At the SevenNet-l3i5 (machine-learned potential) level, a neutral Zn vacancy (site 2 of 3) in Be3CdZn3S7 (space group R3m) (42-atom cell, from the pure elements) shows an E_form of 3.95 eV.
According to HSE06, a (110) slab of AgP3O8 (space group C2/m) (8.2 Å thick) has a γ_surf of 0.01 J/m².
At the r2SCAN level, the (001) surface of V3B3C (space group Cmcm) (7.4 Å film) shows a mean distance to the closest neighbouring atom of 1.896 Å, a film thickness t from the outermost nuclear positions of 5.992 Å and a minimum nearest-neighbour distance of 1.687 Å.
At the mBEEF level, a neutral V(Sc) center (next to 2 Ag and 6 Al) in Sc-Ag-Al compound Sc4AgAl3 (space group Pmmm) (32-atom supercell) shows a density of states N(E) averaged over approximately E_F ± 0.4 eV of 0.599 states/eV per atom.
At the HSEsol level, a (100) slab of Mo-Ir compound MoIr2 (space group Pnma) (9.5 Å thick) shows an E_vac − E_F of 4.97 eV.
At the r2SCAN level, Si substituting for Sb in CsSnSb (space group P63mc) (1 in 8) shows a substitution energy of 1.47 eV.
At the r2SCAN level, a (100) slab of CeCuOTe (space group P4/nmm) (6.0 Å thick) shows a γ_surf of 0.63 J/m².
At the PBEsol level, ordered ZnSn0.5Ge0.5N2 (space group Pmn2_1) shows a median photon energy hν for optical transitions of 6.035 eV.